{"compound": "zinc indium gallium oxide (ZnInGaO₄)", "space_group": "#160", "system": "boron interstitial (Bᵢ), ordered model, q = +3", "method": "PBEsol", "minimum principal value of the onsite force-constant tensor Φii of the boron atom [eV/Å²]": 12.7, "intermediate principal value of the onsite force-constant tensor Φii of the boron atom [eV/Å²]": 42.3, "maximum principal value of the onsite force-constant tensor Φii of the boron atom [eV/Å²]": 45.8}
{"compound": "bixbyite In₂O₃", "system": "boron on the indium site (B_{In}), C2-symmetric In site, q = +3, 1 unpaired electron(s), off-centre B", "method": "HSE06", "minimum principal value of the onsite force-constant tensor Φii of the boron atom [eV/Å²]": 20.7, "intermediate principal value of the onsite force-constant tensor Φii of the boron atom [eV/Å²]": 24.2, "maximum principal value of the onsite force-constant tensor Φii of the boron atom [eV/Å²]": 34.6}